Calculated properties

According to PBEsol+U+V, Ba2Ti6O13 (space group C2/m) (element: Ti) has an average U value from linear response theory of 5.93 eV, a mean linear-response V (metal–ligand) of 1.24 eV and a d-orbital contribution to the valence band maximum from PBEsol+U+V of 72 %.
According to PBEsol+U+V, Magnéli phase tetravanadium heptoxide (element: V) has an average U value from linear response theory of 6.50 eV, a mean linear-response V (metal–ligand) of 1.26 eV and a d-orbital contribution to the valence band maximum from PBEsol+U+V of 39 %.